r2SCAN meta-GGA gives a Ga atom (neighbours O at 1.87, 1.90, 1.94 and 2.08 Å; H at 1.69 Å; nearest metal Ga at 2.85 Å; 1.69 Å from the defect) at interstitial H (charge -1; as H on metal; nearest metals Ga at 1.7 Å, Ga at 1.8 Å, Ga at 3.2 Å, Ga at 3.3 Å and Ga at 3.6 Å) in amorphous gallium-zinc oxide (2:1 Ga:Zn) (remark: not checked against measurements; a learned potential made the glass; usually not the lowest form at this charge; includes a lasting rearrangement of the glass; without the cell's charged background, about 0.2 eV higher per unit of positive charge; with the core hole its sign may differ) an initial-state contribution to the Ga 1s binding energy shift from the average over Ga atoms in the defect-free film of -0.03 eV and an initial-state ΔBE(Ga 1s) vs. the same atom without the defect of -0.01 eV.
r2SCAN meta-GGA gives a Ga atom (bonded to 5 O; 3.86 Å from the defect) at interstitial H (charge +1; as a hydroxyl; nearest metals Ga at 2.4 Å, Zn at 2.5 Å, Zn at 2.6 Å, Ga at 2.8 Å and Zn at 3.1 Å) in amorphous gallium-zinc oxide (1:2 Ga:Zn) (remark: not checked against measurements; a learned potential made the glass; without the cell's charged background, about 0.2 eV higher per unit of positive charge; with the core hole its sign may differ) an initial-state contribution to the Ga 1s binding energy shift from the average over Ga atoms in the defect-free film of 0.47 eV and an initial-state ΔBE(Ga 1s) vs. the same atom without the defect of 0.02 eV.
r2SCAN meta-GGA gives a Ga atom (neighbours O at 1.86, 1.93, 1.95, 1.96 and 2.00 Å; nearest metal Ga at 2.81 Å; 2.33 Å from the defect) at interstitial H (charge +1; as a hydroxyl; nearest metals Ga at 2.3 Å, Ga at 2.3 Å, Ga at 2.8 Å, Ga at 2.8 Å and Ga at 3.2 Å) in amorphous Ga$_2$O$_3$ (remark: not checked against measurements; a learned potential made the glass; without the cell's charged background, about 0.2 eV higher per unit of positive charge; with the core hole its sign may differ) an initial-state contribution to the Ga 1s binding energy shift from the average over Ga atoms in the defect-free film of 0.54 eV and an initial-state ΔBE(Ga 1s) vs. the same atom without the defect of 0.64 eV.
r2SCAN meta-GGA gives a Ga atom (bonded to 5 O; to 4 O without the defect; 3.34 Å from the defect) at an O vacancy holding two H (charge 0; as two H on metals; the missing O was bonded to 1 Ga and 2 Zn; nearest metals Zn at 1.5 Å, Zn at 2.7 Å, Zn at 2.8 Å, Zn at 3.5 Å and Ga at 3.5 Å) in amorphous InGaZnO$_4$ (remark: not checked against measurements; a learned potential made the glass; the structure isn't a minimum in HSE06; includes a lasting rearrangement of the glass; with the core hole its sign may differ) an initial-state contribution to the Ga 1s binding energy shift from the average over Ga atoms in the defect-free film of -0.06 eV and an initial-state ΔBE(Ga 1s) vs. the same atom without the defect of -0.01 eV.
r2SCAN meta-GGA gives a Ga atom (bonded to 5 O; 3.62 Å from the defect) at an O vacancy (charge +2; the missing O was bonded to 2 In and 1 Ga; nearest metals Ga at 2.2 Å, In at 2.5 Å, In at 2.6 Å, Ga at 3.1 Å and In at 3.4 Å) in amorphous In-Ga-Zn oxide (In:Ga:Zn = 1:4:1) (remark: not checked against measurements; a learned potential made the glass; without the cell's charged background, about 0.2 eV higher per unit of positive charge; with the core hole its sign may differ) an initial-state contribution to the Ga 1s binding energy shift from the average over Ga atoms in the defect-free film of 0.41 eV and an initial-state ΔBE(Ga 1s) vs. the same atom without the defect of 0.15 eV.
r2SCAN meta-GGA gives a Ga atom (with a share of the trapped electrons; neighbours O at 1.83, 1.88 and 1.98 Å; nearest metal Ga at 2.44 Å; 1.7 Å from the defect) at an O vacancy holding one H (charge -1; as H on metal; the missing O was bonded to 3 Ga; nearest metals Ga at 1.5 Å, Ga at 1.7 Å, Ga at 1.9 Å, Ga at 3.3 Å and Ga at 3.5 Å) in amorphous gallium-zinc oxide (5:1 Ga:Zn) (remark: not checked against measurements; a learned potential made the glass; metals trap two of the electrons, and in HSE06 such forms are almost never as stable as charge +1; without the cell's charged background, about 0.2 eV higher per unit of positive charge; with the core hole its sign may differ) an initial-state contribution to the Ga 1s binding energy shift from the average over Ga atoms in the defect-free film of -0.15 eV and an initial-state ΔBE(Ga 1s) vs. the same atom without the defect of -0.33 eV.
r2SCAN meta-GGA predicts that a Ga atom (bonded to 5 O; to 6 O without the defect; 2.17 Å from the defect) at an O vacancy (charge +2; the missing O was bonded to 3 Ga; nearest metals Ga at 1.7 Å, Ga at 2.1 Å, Ga at 2.2 Å, Ga at 2.4 Å and Ga at 3.2 Å) in amorphous In-Ga oxide (In:Ga = 1:5) (remark: not checked against measurements; a learned potential made the glass; without the cell's charged background, about 0.2 eV higher per unit of positive charge; with the core hole its sign may differ) has an initial-state contribution to the Ga 1s binding energy shift from the average over Ga atoms in the defect-free film of -0.24 eV and an initial-state ΔBE(Ga 1s) vs. the same atom without the defect of 0.16 eV.
r2SCAN meta-GGA predicts that a Ga atom (bonded to 4 O; 3.26 Å from the defect) at an O vacancy holding two H (charge 0; as two H on metals; the missing O was bonded to 2 In and 1 Zn; nearest metals In at 2.0 Å, Zn at 2.3 Å, In at 2.4 Å, Ga at 2.8 Å and Ga at 3.4 Å) in a-In–Ga–Zn–O with cation ratio In:Ga:Zn = 3:2:1 (remark: not checked against measurements; a learned potential made the glass; with the core hole its sign may differ) has an initial-state contribution to the Ga 1s binding energy shift from the average over Ga atoms in the defect-free film of 0.34 eV and an initial-state ΔBE(Ga 1s) vs. the same atom without the defect of 0.17 eV.
r2SCAN meta-GGA predicts that a Ga atom (bonded to 4 O; 2.34 Å from the defect) at interstitial H (charge -1; as H on metal; nearest metals Zn at 1.8 Å, In at 1.8 Å, Ga at 2.3 Å, Zn at 2.6 Å and In at 3.5 Å) in a-In–Ga–Zn–O with cation ratio In:Ga:Zn = 3:1:2 (remark: not checked against measurements; a learned potential made the glass; usually not the lowest form at this charge; without the cell's charged background, about 0.2 eV higher per unit of positive charge; with the core hole its sign may differ) has an initial-state contribution to the Ga 1s binding energy shift from the average over Ga atoms in the defect-free film of 0.48 eV and an initial-state ΔBE(Ga 1s) vs. the same atom without the defect of 0.13 eV.
r2SCAN meta-GGA predicts that a Ga atom (bonded to 4 O; 3.74 Å from the defect) at interstitial H (charge -1; as H on metal; nearest metals Zn at 1.6 Å, In at 1.8 Å, In at 3.2 Å, In at 3.4 Å and Ga at 3.5 Å) in a-In–Ga–Zn–O with cation ratio In:Ga:Zn = 2:1:1 (remark: not checked against measurements; a learned potential made the glass; usually not the lowest form at this charge; includes a lasting rearrangement of the glass; without the cell's charged background, about 0.2 eV higher per unit of positive charge; with the core hole its sign may differ) has an initial-state contribution to the Ga 1s binding energy shift from the average over Ga atoms in the defect-free film of -0.37 eV and an initial-state ΔBE(Ga 1s) vs. the same atom without the defect of -0.15 eV.
r2SCAN meta-GGA predicts that a Ga atom (bonded to 4 O; to 5 O without the defect; 2.45 Å from the defect) at interstitial H (charge -1; as H on metal; nearest metals In at 1.9 Å, Ga at 2.4 Å, In at 2.6 Å, Ga at 2.9 Å and In at 3.0 Å) in amorphous indium-gallium oxide (2:1 In:Ga) (remark: not checked against measurements; a learned potential made the glass; usually not the lowest form at this charge; without the cell's charged background, about 0.2 eV higher per unit of positive charge; with the core hole its sign may differ) has an initial-state contribution to the Ga 1s binding energy shift from the average over Ga atoms in the defect-free film of 0.15 eV and an initial-state ΔBE(Ga 1s) vs. the same atom without the defect of 0.10 eV.
r2SCAN meta-GGA gives a Ga atom (bonded to 4 O; 3.66 Å from the defect) at interstitial H (charge -1; as H on metal; nearest metals Zn at 1.7 Å, Ga at 1.7 Å, Ga at 3.1 Å, Ga at 3.4 Å and Zn at 3.5 Å) in a-In–Ga–Zn–O with cation ratio In:Ga:Zn = 2:2:1 (remark: not checked against measurements; a learned potential made the glass; usually not the lowest form at this charge; without the cell's charged background, about 0.2 eV higher per unit of positive charge; with the core hole its sign may differ) an initial-state contribution to the Ga 1s binding energy shift from the average over Ga atoms in the defect-free film of -0.03 eV and an initial-state ΔBE(Ga 1s) vs. the same atom without the defect of -0.07 eV.